| Formula | Symmetry | System | Functional | Result |
|---|---|---|---|---|
| yttrium zirconium nitride (YZr3N4) | Pm-3m | (100) facet | RPBE | RPBE adsorption energy of H2O -0.44 eV |
| zirconium chromium silicide (Zr2Cr4Si5) | Ibam | - | DFT (r2SCAN) | modulus of elasticity in shear 109 GPa; Young modulus 254 GPa |